Calculated properties

| Compound | Symmetry | Theory | Maximum local moment m_max [μ_B] | Saturation magnetisation μ_0M_s [T] | Absolute spin polarisation at the Fermi level [%] | Ferromagnetic stabilization energy relative to the lowest competing magnetic order [meV per magnetic atom] |
|---|---|---|---|---|---|---|
| NbV₄Ga₃ | No. 65 | r2SCAN meta-GGA | 1.17 | 0.00 | 0.00 | -12.1 |
| Ir₂O₅ | No. 15 | r2SCAN+rVV10 | 0.26 | 0.00 | 0.00 | -14 |